Computed values

Task: estimate the DFT-r2SCAN result for RbLi2YCl6 (R-3) (under an applied pressure of 2 GPa).
Answer: lattice constant a 6.398 Å, lattice constant c 22.47 Å, density 2.508 g/cm³, mean distance to the nearest neighbour 2.561 Å, shortest distance from Rb to its first shell of neighbours 3.150 Å and longest distance from Rb to its first shell of neighbours 3.150 Å